Simulation summary

formula	space group	system	theory	remark	result
Ga2AlB2P5	R3m	-	vdW-DF-cx	-	orientationally averaged effective hole mass (harmonic average) 0.308 m_e
AgAsLu2Se2	I-4m2	on the lattice of AgIn2AsSe2	optB88-vdW	-	wavenumber of the lowest-lying optical phonon at the Brillouin zone centre (negative if imaginary) 24.17 cm⁻¹
PbSc2	P63/mmc	-	DFT (LDA)	-	enthalpy of formation -0.43 eV atom⁻¹
CdNbNi	F-43m	-	TM	-	enthalpy of formation 0.33 eV atom⁻¹
rhombohedral AlBiO3	-	-	DFT (r2SCAN)	-	volume 11.1 Å^3/atom
ZnMnO3	R-3	-	GAM	-	volume 10.5 Å^3/atom
SSeSi	Cmmm	at 2 GPa	r²SCAN+D3(BJ)	-	wavenumber of the lowest-lying optical phonon at the Brillouin zone centre (negative if imaginary) 55.04 cm⁻¹
Cu2Hg2In2S3Te3	P1	-	HSEsol	doubtful: it includes the strain energy of another functional's geometry	alloy formation enthalpy from the Cm parent compounds CuHgInTe3 and CuHgInS3 29.92 meV per atom
Ca6O8Ti	Fm-3m	-	PET-OMat-S (machine-learned potential)	-	longitudinal sound velocity vl (polycrystalline) 7.729 km/s; isotropic aggregate VS 4.538 km/s; ΘD (elastic) 617.2 K
AgGe2PtSr	F222	-	r²SCAN+rVV10	-	calculated band gap 0.00 eV
Nb2CuRh	C2/m	-	hybrid DFT (HSE06)	-	DOS near EF (about ±0.4 eV) 0.582 states/eV per atom; alloy formation enthalpy from the P2/m parent compounds NbRh and NbCu -25.59 meV per atom
Ti2Ag3	C2/m	-	DFT-PBEsol	-	volume 16.5 Å^3/atom